Calculated properties

According to r²SCAN+rVV10, a surface Ir atom (bonded to H and 9 Ir, and to Si of the adsorbate; 1.1 Å below the adsorbate-free surface's top heavy atom; one of 2 alike) beside reacted SiH3Cl (split into ClSi (on Ir and O), 2 × H (on Ir) and OH (with O from the slab, with no bond to the surface)) on Ir(111), with a quarter layer of O in fcc hollows (2×2) (coverage 0.98 per nm²) (remark: other products may be lower) has an internuclear distance of the iridium-hydrogen bond of 1.60 Å, a shortest Ir–Ir bond length of 2.71 Å, a longest Ir–Ir bond length of 2.82 Å and an interatomic distance of the Ir-Si bond (substrate to adsorbate) of 2.35 Å.